DFT results

* α-AlF3(01-12) at its fivefold-coordinated site, reaction Al(Me2amd)* + F* + H(Me2amd)(g) → Al(Me2amd)2* + HF(g) (Me2amd = N,N'-dimethylacetamidinate) at a top Al atom (originally bonded to 5 F), 1.92 nm² supercell: ωB97M-V//r2SCAN+rVV10 (remark: not checked against measurements; a state may be metastable) reaction energy of ligand uptake 1.87 eV
* amorphous Ta2O5 with 4.7 OH/nm², reaction Ru(tmm)(CO)3 → Ru(tmm)(CO)2* + CO (Ru(tmm)(CO)3 = tricarbonyl(trimethylenemethane)ruthenium) at a full inhibitor layer of (dimethylamino)trimethylsilane (bound by SiMe3(NMe2) + H* → SiC3H9* + C2H7N; 3.9 per nm²), less one molecule per cell,, surface cell area 1.27 nm²: optB88-vdW//r2SCAN+rVV10 (remark: not checked against measurements; one patch of a glass that a learned potential made; the slab has a lower form) ETS relative to the separated reactants 1.34 eV, energy barrier with respect to the adsorbed state 2.00 eV, shift of the transition-state energy by the inhibitor, inhibited less uninhibited surface, each at its best site 0.80 eV, reaction energy from the separated reactants to the adsorbed products 1.18 eV, reaction energy from the separated reactants to the separated products 1.20 eV
* gas-phase ion-pair formation e⁻ + SiCl2(NMe3) → SiCl(NMe3)⁺ + Cl⁻ + e⁻: CCSD(T)//ωB97X-D3(BJ) (remark: not checked against measurements) 0 K thermochemical threshold energy 6.70 eV
* hydrogen transfer to the surface (SiH2Cl2* → SiHCl2* + H*) on Si-terminated C54-TiSi2(111) with an initial Br adatom density of 8.8 nm⁻², supercell area of 1.36 nm²: harmonic transition-state theory on rev-vdW-DF2 (remark: this method missed its lab check on clean surfaces' barriers; the surface itself rearranges; the layer rearranges into a lower form than its reference; the layer has a lower arrangement that the search missed; counts from the reactant's rearranged layer; the top may be too high, as its layer is in a higher form than the reactant's; the search may have missed a lower arrangement of the layer; may include a further rebuilding of the surface; the layer is metastable) log₁₀ of the forward rate constant kf (s⁻¹) at 200 °C -6.7, log₁₀ of the forward rate constant kf (s⁻¹) at 300 °C -3.5, log₁₀ of the forward rate constant kf (s⁻¹) at 400 °C -1.2
* OH-covered SiO2 (101) surface (α-cristobalite model) with 4.9 (Si-O)3Si-OH groups per nm², etch step (*NH)3SiF + CH3F(g) → (*NH)2SiF2 + *NH(CH3) (CH3F breaking the Si-N back bond; NH in place of three of the site's O neighbours), 1.63 nm² supercell: transition-state theory on ωB97M-V//r2SCAN+rVV10 with a CCSD(T) cluster correction (remark: r2SCAN+rVV10 missed its lab check on barriers) log10 r (r in s⁻¹ per free site) from the gas phase at 1 Torr, 25 °C -41.3, log10 r (r in s⁻¹ per free site) from the gas phase at 1 Torr, 250 °C -23.0, log10 r (r in s⁻¹ per free site) from the gas phase at 1 Torr, 600 °C -13.0, common logarithm of the elementary-step rate constant in s⁻¹ at 25 °C, referenced to the adsorbed state -37.0, common logarithm of the elementary-step rate constant in s⁻¹ at 250 °C, referenced to the adsorbed state -16.4, common logarithm of the elementary-step rate constant in s⁻¹ at 600 °C, referenced to the adsorbed state -5.4
* amorphous InGaZnO4 with a low mass density of 4.75 g cm⁻³, O atom (neighbours Ga at 1.82 Å (which has 4 O), In at 2.10 Å (4 O), In at 2.23 Å (5 O); 3.16 Å from the defect) at an O vacancy (charge +2; the missing O was bonded to 1 In and 2 Zn; nearest metals In at 2.3 Å, Zn at 2.5 Å, Zn at 2.8 Å, Ga at 3.2 Å and Ga at 3.4 Å): LAK ΔSCF on r2SCAN geometries (remark: not checked against measurements; a learned potential made the glass; without the cell's charged background, about 0.2 eV higher per unit of positive charge) O 1s core-level binding energy shift relative to the O average in the defect-free film 0.46 eV
* Au-In-Ga compound Au2InGa2 (P63/mmc): r2SCAN + SOC (remark: not checked against measurements) λep 0.454, electron–phonon transport coupling parameter λtr for current along a 0.425, c-axis transport electron–phonon coupling constant 0.460, ω_log 9.30 meV
* aqueous Si(OH)3-NHSi(CH3)3 + F⁻ reaction (Si–N cleavage, SiCN cluster model), 3 additional explicit water molecules, 1 M etchant, associative mechanism: ωB97M-V/C-PCM//B3LYP-D4 (remark: this method missed its lab check) relative Gibbs energy of the pre-reactive complex (25 °C, separated reactants as zero) 14.3 kJ mol⁻¹, relative Gibbs energy of intermediate 1 (adduct, 25 °C, separated reactants = 0) 37.8 kJ mol⁻¹, G_rel of the 2nd TS (H transfer, 25 °C, reference: reactants at infinite separation) 67.1 kJ mol⁻¹, free energy of intermediate 2 (an adduct) with respect to the isolated reactants at 25 °C 57.5 kJ mol⁻¹, ΔG‡ for H transfer via TS3 measured from the separated reactants at 25 °C 59.9 kJ mol⁻¹, Gibbs energy of the third reaction intermediate (adduct) minus the summed Gibbs energies of the individual reactants at 25 °C 47.6 kJ mol⁻¹
* gas-phase dissociative ionization e⁻ + Ga(C5Me5)Me → Ga(C5Me5) + CH3⁺ + 2 e⁻: r2SCAN-D4//ωB97X-D3(BJ) (remark: not checked against measurements) 0 K thermochemical threshold energy 10.51 eV
* adsorbed layer of N(CH3)2 on Al-terminated RuAl(100), supercell area of 1.07 nm²: optB88-vdW//rev-vdW-DF2 (remark: not checked against measurements; a forced packing, past saturation; the program warned about an electronic state) mean formation energy per adsorbate at 7.4 per nm², referenced to CH4(g), NH3(g) and H2(g) 2.24 eV
* O vacancy near the SiO2/Si(001) interface (model 2), a-SiO2 side, 0.2 Å from interface 1, site with 2 Si nearest neighbors: DFT-HSE06 (remark: one site in one model; one charge is only metastable; this method missed its lab check) ε(+1/0) − E_VBM, Si -2.02 eV, trap depth below the Si conduction band, +1/0 transition 3.14 eV, defect level (+1/0) above EV of a-SiO2 1.75 eV, (+1/0) charge transition level below the CBM of amorphous SiO2 5.72 eV
* CsCl-type PdLu (Pm-3m): RPBE cell parameter a 3.484 Å [experiment: a = 3.415 Å (CsCl type)]
* a-In–Ga–Zn–O with cation ratio In:Ga:Zn = 2:1:3, Ga atom (neighbours O at 1.81, 1.84 and 1.87 Å; H at 1.58 Å; nearest metal Zn at 2.93 Å; 1.58 Å from the defect) at interstitial H (charge -1; as H on metal; nearest metals Ga at 1.6 Å, Ga at 2.0 Å, Zn at 2.6 Å, Zn at 3.1 Å and In at 3.3 Å): LAK ΔSCF on r2SCAN geometries (remark: not checked against measurements; a learned potential made the glass; usually not the lowest form at this charge; without the cell's charged background, about 0.2 eV higher per unit of positive charge) Ga 2p core-level binding energy shift relative to the Ga average in the defect-free film -0.29 eV
* niobium monoarsenide (NbAs) (I41md), freestanding 0.69 nm (100) film, 4 atomic planes, ordered array of 2.4 H adatoms per nm² on the upper surface, at 300 K, current flow in the [010] direction: RPBE on rescaled r2SCAN geometries (remark: not checked against measurements; a slightly lower magnetic state may exist) ballistic conductance per unit width at E − EF = -0.2 eV 3.01 G₀/nm, ballistic conductance per unit width at E − EF = -0.1 eV 3.18 G₀/nm, ballistic conductance per unit width at E − EF = +0.1 eV 3.42 G₀/nm, ballistic conductance per unit width at E − EF = +0.2 eV 2.68 G₀/nm
* bare Cu(110) surface, recoil ejection of Cu from the surface, kick 25° from the outward normal at a random open azimuth to the Cu atom, which has 7 Cu-Cu bonds to the surface and is outermost, 0.72 nm² cell at 0 K: r2SCAN+rVV10 on r2SCAN geometries (remark: the same calculation in r2SCAN missed its lab check on differences between elements' cohesive energies) frozen-geometry removal energy E_rem of neutral Cu 4.48 eV
* WO2(OH)⁻ + OH channel of dissociative attachment to WO2(OH)2 in the gas phase: r2SCAN-D4//ωB97X-D3(BJ) (remark: not checked against measurements) 0 K thermochemical threshold energy 3.20 eV